Compound  Space group  Method  E_form [eV per atom]
Mg2InPSe2  P6_3mc, No. 186  r²SCAN+rVV10  -1.05
anti-Ruddlesden-Popper Sr4Sb2O  -  r²SCAN+rVV10  -1.84
CaHgSn  P6_3mc, No. 186  r²SCAN  -0.60
MnFe3BAs2  P42/m  r²SCAN  -0.16
Rb3MgScHfO6  P-6c2  r²SCAN+rVV10  -2.83
ThBi2  Pnma, No. 62  r²SCAN+rVV10  -0.68
Sc3SiB6  Imma, No. 74  r²SCAN  -0.74
CsTi2As2O  Amm2, No. 38  r²SCAN  -1.50